Simulation summary

crystal & symmetry & system & method & remark & result \\
\hline
amorphous-phase In$_2$O$_3$ & - & O atom (bonded to 4 In; 2.72 Å from the defect) at interstitial H (charge -1; as H on metal; nearest metals In at 1.9 Å, In at 2.0 Å, In at 2.9 Å, In at 3.0 Å and In at 3.2 Å) & DFT (r2SCAN) & not checked against measurements; a learned potential made the glass; usually not the lowest form at this charge; without the cell's charged background, about 0.2 eV higher per unit of positive charge; with the core hole its sign may differ & O 1s binding energy shift without final-state effects, relative to the O average in the defect-free film -0.06 eV; initial-state oxygen 1s core-electron binding energy minus that of the same atom without the defect -0.09 eV \\
a-Si$_3$N$_4$ with 4.3 NH$_2$/nm² and 4.3 NH/nm² & - & SiH3(NSi2H6) adsorbed, lateral cell area: 1.16 nm² & ωB97M-V//r2SCAN+rVV10 & not checked against measurements; one patch of a glass that a learned potential made; the slab has a lower form & molecular ΔE$_{ads}$ (negative for binding) -0.79 eV \\
free pair of neutral aluminum and iridium atoms & - & lowest state found, referenced to the free atoms & scalar-relativistic r2SCAN & not checked against measurements; lacks spin-orbit coupling, which matters here & interaction energy ΔE$_{int}$ at 1.5 Å 8.747 eV; interaction energy ΔE$_{int}$ at 1.6 Å 3.984 eV; interaction energy ΔE$_{int}$ at 1.8 Å -1.353 eV; interaction energy ΔE$_{int}$ at 2 Å -3.316 eV \\
breakdown of CH$_3$C(CH$_2$)(CH$_3$)NH$_2$ already adsorbed on N/Ti-terminated TiN(100) into CH$_3$C(CH$_2$)CH$_3$* and NH$_2$* & - & - & harmonic transition-state theory on optB88-vdW//rev-vdW-DF2 & the same calculation in rev-vdW-DF2 missed its lab check on barriers & 200 °C forward rate constant, log10(k/s⁻¹) 6.1; 300 °C forward rate constant, log10(k/s⁻¹) 7.6; 400 °C forward rate constant, log10(k/s⁻¹) 8.6; log₁₀(k_−1/s⁻¹), reverse step, per site with θ = 1 for each reacting adsorbate, T = 300 °C 4.8 \\
Li single atom on a free-standing 1H-TaS$_2$ monolayer with a single O-for-S substitution in the top S layer & - & - & rev-vdW-DF2 & the same calculation in r2SCAN+rVV10 missed its lab check & E$_b$ at the lowest-energy site, relative to the free atom (positive = bound) 3.74 eV; energy of the transition state for crossing the sheet, with the free atom as zero 0.19 eV; formation energy at the most stable site, referenced to bulk Li -2.18 eV; energy at the through-sheet saddle point with respect to bulk lithium 1.75 eV; energy change from an adatom on the pristine sheet to the most stable site -0.15 eV; transition-state energy for passing through the sheet, relative to an adatom on the pristine sheet 3.77 eV \\
HCO$_3$⁻ in aqueous solution & - & singlet, protonated at O; ligand, in any protonation state: carbonate & ωB97M-V/SMD//B3LYP-D4 with no outer waters & - & HOMO energy -9.707 eV; lowest unoccupied molecular orbital (LUMO) energy (state may be diffuse) 1.004 eV; ΔG$_{solv}$ (implicit solvent) -300.4 kJ/mol; dipole moment about the center of mass 4.53 D \\
the gas-phase reaction La(NHtBu)3 → La(NHtBu)2 + NHtBu & - & - & a collision-limit estimate on ωB97M(2)//PBE0-D3(BJ) & not checked against measurements & log10 of an upper bound on the high-pressure rate constant in s⁻¹ at 200 °C -19.6; log10 of an upper bound on the high-pressure rate constant in s⁻¹ at 300 °C -12.5; log10 of an upper bound on the high-pressure rate constant in s⁻¹ at 400 °C -7.5 \\
amorphous InGaZnO$_4$ with 6.9 OH groups/nm² & - & surface Zn atom (bonded to 4 O; 2.6 Å below the adsorbate-free surface's top heavy atom) beside intact adsorbed ZnCl2, adsorbed at a surface density of 0.86 × 10¹⁴ per cm² & r2SCAN+rVV10 & one small patch, and a learned potential made the glass; the surface is metastable, as it has a lower form; a bond of the surface opens & shortest Zn-O bond distance 1.90 Å; largest bond length d(Zn–O) 2.04 Å \\
gaseous Co(CO)2(NO)(thf) & - & thf: tetrahydrofuran & PBE0-D3(BJ) & - & Co-C bond distance, center to ligand 1.799 Å; Co-N bond distance, center to ligand 1.691 Å; Co-O bond distance, center to ligand 2.108 Å; intrinsic atomic orbital charge on the central Co 0.75 e; QTAIM charge on the central Co 0.82 e \\
sublimation of 1/2 Sn$_2$F$_4$(s) to SnF$_2$(g) & - & molecules joined by long bonds, space group C2/c, 4 formula units per primitive cell & r2SCAN+rVV10//rev-vdW-DF2 & the same calculation in rev-vdW-DF2 missed its lab check on differences between like compounds & static energy of sublimation ΔE$_{sub}$, phonons and molecular vibrations excluded 185.1 kJ/mol; ΔH$_{sub}$(298 K) 181.1 kJ/mol \\
Ga dangling bond with two As and one O back-bond near the Al$_2$O$_3$/cation-terminated In$_{0.5}$Ga$_{0.5}$As(001) interface & - & interface 1 (cation-terminated upper (001) face of In$_{0.5}$Ga$_{0.5}$As under Al$_2$O$_3$), 0.4 Å into In$_{0.5}$Ga$_{0.5}$As & hybrid DFT (HSE06) & one site in one model; one charge is only metastable; this method failed its lab check on Si and SiC & (0/-1) charge transition level above the VBM of amorphous Al$_2$O$_3$ 3.31 eV; E$_{CBM}$(a-Al$_2$O$_3$) − ε(0/-1) 2.13 eV \\
reaction SnCl$_2$(NH$_2$)$_2$(g) + e⁻ → SnCl(NH$_2$)$_2$⁻(g) + Cl(g) & - & - & CCSD(T)//ωB97X-D3(BJ) & not checked against measurements & minimum energy thermochemically required for the reaction at 0 K 1.00 eV \\
gas-phase dissociation Bi(OMe)3⁻ → Bi(OMe)2 + OCH3⁻ & - & - & ωB97M-V//ωB97X-D3(BJ) & not checked against measurements & energy change on dissociation at 0 K 2.00 eV \\
conversion of adsorbed CH$_2$CHCH$_2$O and adsorbed oxygen into adsorbed CHCHCH$_2$O and adsorbed OH on Co(0001) & - & - & optB88-vdW//rev-vdW-DF2 & the same calculation in rev-vdW-DF2 missed its lab check & activation barrier from reactants adsorbed at infinite separation 1.27 eV \\
isolated Mo adatom on Ta(110) whose top layer contains Si at a fraction of 1/4 & - & - & transition-state theory on PBEsol with r2SCAN+rVV10's prefactor & not checked against measurements; the added element's arrangement is assumed; the prefactor is assumed, and may be tenfold off & adatom-surface atom exchange rate per path at 25 °C 0.00062 s⁻¹; adatom-surface atom exchange rate per path at 100 °C 1.0 s⁻¹; adatom-surface atom exchange rate per path at 250 °C 4600 s⁻¹; adatom-surface atom exchange rate per path at 400 °C 500000 s⁻¹ \\
amorphous SiBCN with 8% H (modelled as Si28B24N54C8H10) & - & reaction Si-N + H2O → Si-OH + H-N of one molecule with one Si-N bond, at one 1.74 Å bond picked as typical, with the attacked Si bonded to 4 N, and the leaving N to 1 B and 2 Si at angles of 116° and 121° to the bond & PBE0-D3(BJ) on r2SCAN+rVV10 geometries & not checked against measurements; the glass is a bond-switching model; other bonds change too; this glass's gap and easiest reactions may be those of defects & reactant complex energy with respect to the isolated molecule and the empty glass 0.07 eV \\
F_O in amorphous Ga-Zn oxide (Ga:Zn = 1:5) & - & first shell of the O site before the defect is introduced: Ga at 1.82 Å, Zn at 1.96, 2.02 and 2.38 Å & DFT (r2SCAN) & a learned potential made the glass; not checked against measurements; one site in one model & V_O filling energy per ½F$_2$ (charge 0 vacant, +1 occupied, ε$_F$ at the CBM, negative if energy is released) -4.15 eV; V_O filling energy per ½F$_2$ (charge +2 vacant, +1 occupied, ε$_F$ at the CBM, negative if energy is released) -5.13 eV \\
bare Cu(111) slab & - & HfCl4 adsorbed on a full inhibitor layer of (dimethylamino)dimethyl(octyl)silane (bound by SiMe2(nOct)(NMe2) → SiC12H28N* + ½ H2; 1.3 per nm²), lateral cell area: 1.48 nm² & rev-vdW-DF2//r2SCAN+rVV10 & not checked against measurements & molecular ΔE$_{ads}$ (negative for binding) -0.38 eV \\
HfSiO4 & I41/amd & vacancy of Hf, charge +2, spin 1, about C2 symmetry, nucleus: Si with 4 O at 1.57 to 1.72 Å, 3.37 Å from the atom with the most spin, mean of 2 alike & DD-PBE0 on HSE06 geometries & the state is in doubt; the isotropic part lacks core polarization & ²⁹Si Fermi contact term 0.32 MHz; A$_{dip}$(²⁹Si) (A∥ = A$_{iso}$ + 2A_dip) -0.21 MHz \\
transition state of the gas-phase ligand exchange Ir(acac)(CO)2 + SiH(CH3)3 → IrH(CO)2 + Si(CH3)3(OC(CH3)(CHC(CH3)(O))) & - & singlet path, step 2 of 2; acac: acetylacetonate & ωB97X-D3(BJ) & - & magnitude of the imaginary wavenumber 117 1/cm; d(Ir–Si) of the additional bond between the reactants 2.61 Å; MBO(Ir–Si) for the additional bond between reactants 1 and 2 0.53; net charge of the first reactant fragment from Hirshfeld population analysis 0.03 e \\
m-O$_2$Zr & - & Cr at the Zr position, overall spin moment 3 μB when the defect charge is -1, 4 μB when it is -2 & hybrid DFT (HSE06) & such energies were too low in their lab check & E$_{opt}$ (vertical), electron photoionization to the conduction band from charge -2 3.03 eV \\
Y-doped polar orthorhombic ZrO$_2$ (Pca2₁) with Y on 12.5% of cation sites and charge-compensating vacancies on 3.12% of O sites & - & (111) epitaxial film, 0% biaxial strain, alloy modeled by one Zr$_{28}$Y$_4$O$_{62}$ SQS & r2SCAN+rVV10 & a more distorted form of the stress-free polar phase is lower & effective coordination number of Y 6.8; mean bond distance of Y to its bonded neighbours 2.298 Å; effective coordination number of Zr 6.5; mean bond distance of Zr to its bonded neighbours 2.138 Å; effective coordination number of O 3.3; mean bond distance of O to its bonded neighbours 2.150 Å \\
the reaction 8/3 MoSi2(s) + Mo(C6H6)2(g) → 11/3 MoC(s) + 16/3 SiC(s) + 3 CH4(g) & - & - & r2SCAN+rVV10//rev-vdW-DF2 & this method missed its lab check, putting depositions too far uphill & ZPE-uncorrected reaction energy (electronic energies only) -6.41 eV; Gibbs free energy of reaction at 200 °C and 1 bar partial pressure of each gas -7.71 eV; Gibbs free energy of reaction at 300 °C and 1 bar partial pressure of each gas -7.90 eV; Gibbs free energy of reaction at 400 °C and 1 bar partial pressure of each gas -8.10 eV \\
gas-phase ion-pair formation e⁻ + AlMe2(iPr) → AlMe(iPr)⁺ + CH3⁻ + e⁻ & - & - & CCSD(T)//ωB97X-D3(BJ) & not checked against measurements & minimum energy thermochemically required for the reaction at 0 K 9.54 eV \\
zinc blende Ge$_{0.5}$Si$_{0.5}$ & - & Er at the Si position, ordered model, q = -1, Er relaxed off-site & DFT (r2SCAN) & - & Er displacement from the ideal lattice site 0.76 Å \\
the third transition state in the aqueous oxidation of the Ge-Si bond of Ge(SiH3)(OH)2-SiH3 (a cluster model of SiGe) by H2O2 & - & 1 further explicit water, etchant at 1 mol/L, multistep oxidation; at this point: Ge-O forms, O-O breaks and 2 H transfers & ωB97M-V/SMD//B3LYP-D4 & - & IAO charge on the central Ge atom 0.46 e; partial charge on the leaving silicon from intrinsic atomic orbital analysis 1.02 e; Wiberg bond index of the forming Ge–O bond 0.15 \\
amorphous mixed oxide of indium, gallium and zinc in the atomic proportions 10:1:1 & - & O atom (bonded to 3 In and 1 Ga; to 2 In, 1 Ga and 1 Zn without the defect; 3.64 Å from the defect) at an O vacancy (charge 0; the missing O was bonded to 2 In and 1 Ga; nearest metals In at 1.7 Å, In at 1.8 Å, Ga at 2.2 Å, In at 3.6 Å and Zn at 3.8 Å) & LAK on r2SCAN geometries & such values missed their lab check; a learned potential made the glass; it may ionize in a larger cell & nuclear quadrupole coupling constant C_Q of ¹⁷O 1.61 MHz \\
layered hexagonal (held flat) ZnO with uncompensated vacancies on 6.25% of the O sites & - & stress-free, Zn48O45 cell & r2SCAN+rVV10 & not checked against measurements & lattice parameter a 3.368 Å; c lattice parameter 4.479 Å \\
Sn on the Si site at the (110) twin boundary in MnP-type NiSi & - & areal solute density 1/0.68 nm⁻² & DFT (r2SCAN) & not checked against measurements; the fracture surfaces are metastable & change in Griffith work of interfacial separation per solute atom (Rice-Wang, negative if embrittling), solute at the energetically preferred site on either fracture surface -1.62 eV; work of separation with solute minus that without, per area (solute at the most stable site of either fracture surface) -0.38 J/m^2; free-surface segregation energy ΔE$_{seg}$^FS in NiSi, relative to the solute on a substitutional bulk site, for the most stable site on either fracture surface (negative = segregation favored) -1.74 eV \\
a shorted capacitor of wurtzite AlN (0001) between Ti(0001) electrodes & - & 8 cation planes thick, hcp Ti strained to fit the film, single domain & HSE06 band edges on the r2SCAN+rVV10 line-up & this method missed its lab check; the electrode is strained by up to 5.9%; an interface reacted & Φ$_n$ (P pointing away from the interface) 2.19 eV; electron barrier height for polarization directed toward the interface 3.31 eV; hole barrier Φ$_h$ at the interface with negative bound polarization charge 3.51 eV; hole injection barrier at the electrode to which the polarization points 2.39 eV \\
gas-phase dissociative electron attachment e⁻ + Hmmp → CH3OCH2C(CH3)OH + CH3⁻ & - & parent molecule: 1-methoxy-2-methyl-2-propanol & CCSD(T)//ωB97X-D3(BJ) & not checked against measurements & minimum energy thermochemically required for the reaction at 0 K 3.61 eV \\
gaseous Fe(CO)3(OH2) & - & name: aquatricarbonyliron & ωB97M-V without VV10//ωB97X-D3(BJ) & not checked against measurements & static electronic polarizability (α$_{xx}$ + α$_{yy}$ + α$_{zz}$)/3 13.0 Å^3 \\